DFT results

dhcp cobalt metal(0001) surface, 6.0 Å film by DFT-PBEsol => avg. NN distance r_NN 2.416 Å, height difference between the highest and lowest nuclei in the film 3.913 Å, shortest interatomic distance d_min 2.416 Å
rutile tin(IV) oxide(1 0 0) surface (P4₂/mnm), 7.2 Å film by DFT-PBEsol => avg. NN distance r_NN 2.024 Å, height difference between the highest and lowest nuclei in the film 6.869 Å, shortest interatomic distance d_min 2.005 Å
RuCoNiAl6 (P3m1), (11-20) surface, 6.0 Å film by DFT-PBEsol => avg. NN distance r_NN 2.407 Å, height difference between the highest and lowest nuclei in the film 4.273 Å, shortest interatomic distance d_min 2.368 Å
IrRh₅, (100)-oriented slab, about 13 Å thick ({111} on the underlying cubic axes), with Co for the outermost Rh by DFT-PBE => avg. NN distance r_NN 2.597 Å, z_max − z_min of the atomic positions 10.73 Å, distance from a substituent to the closest unsubstituted atom of the slab 2.544 Å
AlCoCuTi(1 1 0) surface (Pmm2), 4.4 Å film by DFT-r2SCAN => avg. NN distance r_NN 2.377 Å, height difference between the highest and lowest nuclei in the film 2.694 Å, shortest interatomic distance d_min 2.322 Å
B₄Co₂Mo(0 0 1) surface (Immm), 18.5 Å film by DFT-PBEsol => avg. NN distance r_NN 1.925 Å, height difference between the highest and lowest nuclei in the film 16.78 Å, shortest interatomic distance d_min 1.782 Å
Al3As2Sb (P3m1), (11-20) surface, 6.2 Å film by DFT-PBEsol => avg. NN distance r_NN 2.486 Å, height difference between the highest and lowest nuclei in the film 4.971 Å, shortest interatomic distance d_min 2.431 Å
delafossite CoO₂Pd(11-20) surface, 8.4 Å film by DFT (LDA) => avg. NN distance r_NN 1.867 Å, height difference between the highest and lowest nuclei in the film 6.922 Å, shortest interatomic distance d_min 1.806 Å
AlC₂CdTi₄(11-20) surface (P-6m2), 6.1 Å film by DFT-PBEsol => avg. NN distance r_NN 2.197 Å, height difference between the highest and lowest nuclei in the film 4.454 Å, shortest interatomic distance d_min 1.956 Å
TiCrC2 (R-3m), (11-20) surface, 5.9 Å film by DFT-PBEsol (remark: doubtful) => avg. NN distance r_NN 1.946 Å, height difference between the highest and lowest nuclei in the film 4.497 Å, shortest interatomic distance d_min 1.859 Å
C₂PbSi(11-20) surface (R3m), 5.1 Å film by DFT-PBEsol => avg. NN distance r_NN 1.860 Å, height difference between the highest and lowest nuclei in the film 3.959 Å, shortest interatomic distance d_min 1.475 Å
GeSiTi(0 1 0) surface (Fdd2), 6.5 Å film by DFT-PBEsol => avg. NN distance r_NN 2.584 Å, height difference between the highest and lowest nuclei in the film 4.529 Å, shortest interatomic distance d_min 2.553 Å
3R-niobium(IV) sulfide, isolated sheet, 4 layers by PBE+D3(BJ) => avg. NN distance r_NN 2.466 Å, z_max − z_min of the atomic positions 20.90 Å, mean interlayer d-spacing 5.919 Å
As₃Ga₄InSb₂(0 1 0) surface (Imm2), 6.4 Å film by DFT-PBE => avg. NN distance r_NN 2.571 Å, height difference between the highest and lowest nuclei in the film 5.018 Å, shortest interatomic distance d_min 2.487 Å
NiRu₃(1 1 0) surface (Cmc2₁), 9.0 Å film by DFT-PBE => avg. NN distance r_NN 2.532 Å, height difference between the highest and lowest nuclei in the film 7.630 Å, shortest interatomic distance d_min 2.463 Å
CdInO₄Sc(11-20) surface (R3m), 7.0 Å film by DFT-PBE => avg. NN distance r_NN 2.089 Å, height difference between the highest and lowest nuclei in the film 5.793 Å, shortest interatomic distance d_min 1.932 Å